{"formula": "ruthenium(0001)–V-terminated SrVO3(001) interface", "xc": "r2SCAN+rVV10", "work of separation [J/m²]": 2.16, "work of adhesion (at most twice the metal's surface energy) [J/m²]": 2.16, "contact angle [degrees]": 109, "spacing [Å]": 1.97}
{"formula": "AlGaAs2(001) [P-4m2] [zincblende (100)] deposited on magnesium fluoride (100) [P4_2/mnm]", "xc": "r2SCAN+rVV10", "work of separation [J/m²]": 0.21, "shortest distance across [Å]": 2.26, "interface dipole [eV]": 0.20}
{"formula": "LaMg3(110) [Fm-3m] deposited on magnesium oxide (100) [Fm-3m]", "xc": "r2SCAN+rVV10", "remark": "this method failed a lab check: work of separation", "work of separation [J/m²]": 0.71}
{"formula": "nickel oxide (100) [Fm-3m] deposited on copper aluminum oxide (01-12) [R-3m]", "xc": "r2SCAN+rVV10", "work of separation [J/m²]": 1.95, "shortest distance across [Å]": 1.96, "interface dipole [eV]": -1.07}
{"formula": "I4/mmm WSi2(101) on F-43m InAs(110)", "xc": "r2SCAN+rVV10", "remark": "this method failed a lab check: work of separation", "work of separation [J/m²]": 1.28}
{"formula": "Fd-3m TiW(100) [bcc (100)] on Fm-3m TaN(100)", "xc": "r2SCAN+rVV10", "work of separation [J/m²]": 5.45, "shortest distance across [Å]": 2.08, "contact potential [eV]": 0.90}
{"formula": "yttrium antimonide (100) [Fm-3m] deposited on titanium diboride (10-12) [P6/mmm]", "xc": "r2SCAN+rVV10", "work of separation [J/m²]": 2.42, "shortest distance across [Å]": 2.78, "contact potential [eV]": 0.65}
{"formula": "magnesium(0001)–tantalum hemicarbide (01−12) interface", "xc": "r2SCAN+rVV10", "work of separation [J/m²]": 2.62, "work of adhesion (at most twice the metal's surface energy) [J/m²]": 1.33, "contact angle [degrees]": 0, "spacing [Å]": 1.90}
{"formula": "gold(111)–BaO-terminated barium titanate (001) interface", "xc": "r2SCAN+rVV10", "remark": "this method failed a lab check: a work of adhesion's change between two substrates", "work of separation [J/m²]": 0.72, "work of adhesion (at most twice the metal's surface energy) [J/m²]": 0.72, "contact angle [degrees]": 114}
{"formula": "FeNi3(110) [Pm-3m] deposited on ScPtSb(110) [F-43m]", "xc": "r2SCAN+rVV10", "remark": "this method failed a lab check: work of separation", "work of separation [J/m²]": 3.12}
{"formula": "Ag(001) on RuO2(110) (rutile structure)", "xc": "r2SCAN+rVV10", "work of separation [J/m²]": 1.50, "work of adhesion (at most twice the metal's surface energy) [J/m²]": 1.50, "contact angle [degrees]": 81, "spacing [Å]": 1.63}
{"formula": "copper(I) sulfide (100) [P4_32_12] deposited on indium antimonide (110) [F-43m]", "xc": "r2SCAN+rVV10", "work of separation [J/m²]": 0.44, "shortest distance across [Å]": 2.56, "interface dipole [eV]": 0.48}